DFT (PBEsol) run on rhombohedral cadmium metastannate, (0001)-oriented surface, 15.0 Å film finished: VBM depth below vacuum = 6.41 eV
HSE03 run on InGaAs2 (space group No. 156), (11-20)-oriented surface, 4.2 Å film finished: electron affinity (EA) = 3.50 eV
DFT (PBEsol) run on Li3Au (space group No. 225), neutral Li antisite on the Au site, 32-atom cell, Au-rich (remark: doubtful) finished: E_f = 2.12 eV
PET-OMAD-S (machine-learned potential) run on Ag3NbTe2S2 (space group No. 35) finished: Hill shear modulus = 12.89 GPa, modulus of elasticity (Hill average) = 33.26 GPa, frequency of the highest optical mode at Γ in the computed cell = 388.2 1/cm, Poisson's ratio (Voigt–Reuss–Hill average) = 0.290, vL (polycrystal) = 2.852 km/s, aggregate shear-wave velocity VS = 1.550 km/s
revPBE run on WAl5 (space group No. 182), (10-10)-oriented surface, 4.3 Å film finished: work function Φ = 4.19 eV
DFT (PBEsol) run on GaAlN2 (space group No. 26), (010)-oriented surface, 5.5 Å film finished: calculated minimum direct energy gap = 2.391 eV
r²SCAN+D3(BJ) run on WMoS2Te2 (space group No. 8), sheet, 2 layers finished: cleaving energy = 0.42 J m-2
DFT (PBEsol) run on titania(B), (001)-oriented surface, 6.3 Å film finished: surface energy σ = 0.55 J m-2; vs expt.: TiO2 (rutile, P42/mnm): mean surface energy = 2.2 J/m² (surface enthalpy)
DFT (PBE) run on In4Sb3As (space group No. 215), neutral As antisite on the In site, 32-atom cell finished: avg. 1NN radial relaxation around the defect (+ outward, − inward) = -0.048 Å, maximum atomic displacement in the host lattice = 0.083 Å
DFT (PBE) run on Rh (space group Fm-3m), (111) surface, 4.4 Å film finished: surface energy σ = 2.01 J m-2
DFT-LDA run on beta-silicon nitride, neutral N vacancy defect (site 1 of 2), 28-atom cell finished: cell spin magnetic moment = 1 μ_B, max. atomic spin moment ms = 0.047 μ_B
r2SCAN meta-GGA run on CdHgS2 (space group No. 31), (100)-oriented surface, 4.2 Å film finished: surface energy σ = 0.27 J m-2